First-principles data

When a magnesium-on-hafnium substitution neighboring a tin-on-hafnium substitution (Mg_{Hf}–Sn_{Hf}) in monoclinic hafnium oxide [P21/c] (charge -1, spin 1/2, about C1 symmetry, nucleus: O with 1 Hf at 2.17 Å, 1 Mg at 2.17 Å and 1 Sn at 2.21 Å, with the most spin) is calculated with r²SCAN on HSE06 geometries (remark: this charge is never the stable one), the ¹⁷O CQ is -12.8 MHz and the Voronoi spin population of the atom is 0.773 electrons.